Q: What does derived from harmonic phonons (r2SCAN, with PBEsol+U's Born charges) give for Ni19Li2Si6O32 (R3m)?
A: The r2SCAN harmonic volumetric specific heat at 298 K is 3.27 MJ/(m³·K).

Q: What does DFT-r2SCAN give for MgSrLi2F6 (R3)?
A: The mean atomic volume is 11.3 Å³ per atom.